We ran r2SCAN on Mo5Si3 in I4/mcm (W5Si3-type structure, in tension along [001], other stresses relaxed) (remark: past the first instability in r2SCAN) and found that its effective elastic modulus of the slowest sound wave at tensile strain ε = 10% is 39.0 GPa, its effective elastic modulus of the slowest sound wave at tensile strain ε = 12.5% is 18.5 GPa, its effective elastic modulus of the slowest sound wave at tensile strain ε = 15% is 20.1 GPa, its effective elastic modulus of the slowest sound wave at tensile strain ε = 17.5% is 9.8 GPa and its effective elastic modulus of the slowest sound wave at tensile strain ε = 27.5% is -119.4 GPa.

We ran r2SCAN on Ni₃Sn₄ intermetallic in C2/m (Ni3Sn4-type structure, axes b < c < a, β = 105°, in shear on (010) along [001], other stresses relaxed) and found that its minimum eigenvalue of the acoustic tensor at 21% shear strain is 1.4 GPa.

We ran PBEsol on Co in Fm3̄m (in tension along [111], other stresses relaxed) (remark: past the first instability in PBEsol) and found that its effective elastic modulus of the slowest sound wave at tensile strain ε = 12.5% is 26.0 GPa and its effective elastic modulus of the slowest sound wave at tensile strain ε = 20% is -0.3 GPa.

We ran r2SCAN on TiSi₂ (titanium silicide) in Cmcm (C49 structure, axes a < c < b, in shear on (001) along [100], other stresses relaxed) and found that its minimum eigenvalue of the acoustic tensor at 10.5% shear strain is 74.6 GPa and its minimum eigenvalue of the acoustic tensor at 14% shear strain is 55.7 GPa.